We ran HSE06 on an aluminum-on-zinc substitution (AlZn) in CaMgYZn in F-43m (on 1 of 8 sublattice sites) and found that its substitution energy E_sub is -0.3 eV.
When a gold-on-magnesium substitution (AuMg) in Mg2Y3Al in P-3m1 (on 1 of 12 sublattice sites) is calculated with optB88-vdW (remark: doubtful: it includes the strain energy of another functional's geometry), the substitution energy E_sub is -1.5 eV.
We ran HSE06 on a titanium-on-yttrium substitution (TiY) in Mg3Y3Rh2Zn in P31m (on 1 of 9 sublattice sites) (remark: doubtful: it includes the strain energy of another functional's geometry) and found that its substitution energy E_sub is 1.5 eV.
When Cl substituting for Se in MgPb2S2Se in P3m1 (1 in 4) is calculated with r2SCAN, the substitution energy E_sub is -0.2 eV.
We ran mBEEF on a ruthenium-on-iridium substitution (RuIr) (site 1 of 2) in SrIr2P2 in P3_2 (on 1 of 18 sublattice sites) (remark: doubtful: it includes the strain energy of another functional's geometry) and found that its substitution energy E_sub is 0.1 eV.
We ran PBEsol on a lead-on-aluminum substitution (PbAl) (site 1 of 4) in Ga4Al4N7P in Pm (on 1 of 8 sublattice sites) and found that its substitution energy E_sub is 5.1 eV.
When a gold-on-iridium substitution (AuIr) in Y2IrRh in Fm-3m (on 1 of 8 sublattice sites) is calculated with PET-OMat-S (machine-learned potential), the substitution energy E_sub is 0.0 eV.
We ran r²SCAN+SOC on V substituting for Ti in Ti4N5 in I4/m (1 in 16) (remark: doubtful: it includes the strain energy of another functional's geometry) and found that its substitution energy E_sub is 1.5 eV.
When a bismuth-on-tin substitution (BiSn) (site 2 of 2) in MgSn4Te5 in C2/m (on 1 of 12 sublattice sites) is calculated with N12 (remark: doubtful: it includes the strain energy of another functional's geometry), the substitution energy E_sub is 0.6 eV.
When a sulfur-on-oxygen substitution (SO) in cubic ReO3 (on 1 of 24 sublattice sites) is calculated with r2SCAN (remark: doubtful), the substitution energy E_sub is 3.8 eV.
We ran MACE-MPA-0 (machine-learned potential) on a molybdenum-on-iron substitution (MoFe) in Fe2B in I4/mcm (on 1 of 16 sublattice sites) and found that its substitution energy E_sub is 0.4 eV.
When a tungsten-on-niobium substitution (WNb) in NbCrN in P4/nmm (on 1 of 8 sublattice sites) is calculated with LAK (remark: doubtful: it includes the strain energy of another functional's geometry), the substitution energy E_sub is 2.1 eV.
When a lead-on-copper substitution (PbCu) in stannite-type Cu2HgGeS4 (on 1 of 8 sublattice sites) is calculated with SevenNet-0 (machine-learned potential), the substitution energy E_sub is 0.7 eV.
When Sb substituting for S (site 4 of 4) in Hg2ZnS2Se in Cm (1 in 12) is calculated with PET-OMat-S (machine-learned potential), the substitution energy E_sub is 1.6 eV.
When a chlorine-on-sulfur substitution (ClS) (site 2 of 8) in Ag2CdZn3Ga2S8 in P1 (on 1 of 16 sublattice sites) is calculated with optPBE-vdW (remark: doubtful: it includes the strain energy of another functional's geometry), the substitution energy E_sub is 1.0 eV.
We ran MACE-MPA-0 (machine-learned potential) on Ga substituting for Fe in FeAl in Pm-3m (1 in 16) and found that its substitution energy E_sub is 0.9 eV.
When Na substituting for Ca (site 2 of 3) in SrCa5Mg4 in P4/mmm (1 in 20) is calculated with PBEsol, the substitution energy E_sub is 0.4 eV.
When a ruthenium-on-zinc substitution (RuZn) in ilmenite-type ZnSnO3 (on 1 of 8 sublattice sites) is calculated with HSE06 (remark: doubtful: it includes the strain energy of another functional's geometry), the substitution energy E_sub is 2.6 eV.
We ran HSE06 on a chlorine-on-oxygen substitution (ClO) in HfZr3O in R-3m (on 1 of 7 sublattice sites) and found that its substitution energy E_sub is 4.0 eV.
When Zr substituting for Y (9-fold site) in Y2I3 in C2/m (1 in 12) is calculated with r²SCAN+D3(BJ)-ATM, the substitution energy E_sub is 1.3 eV.
We ran PET-OMat-S (machine-learned potential) on an iron-on-copper substitution (FeCu) in Pd2Cu in I4/mmm (on 1 of 9 sublattice sites) and found that its substitution energy E_sub is -0.3 eV.
We ran r²SCAN+D3(BJ)-ATM on In substituting for W in WMo3Se7Te in P3m1 (1 in 4) and found that its substitution energy E_sub is 4.1 eV.
When an indium-on-lead substitution (InPb) in Ba4ScPb3O12 in Im-3m (on 1 of 6 sublattice sites) is calculated with r2SCAN, the substitution energy E_sub is -0.4 eV.
When a germanium-on-arsenic substitution (GeAs) in In4AlP3As2 in Cm (on 1 of 6 sublattice sites) is calculated with HSE06 (remark: doubtful: it includes the strain energy of another functional's geometry), the substitution energy E_sub is 2.0 eV.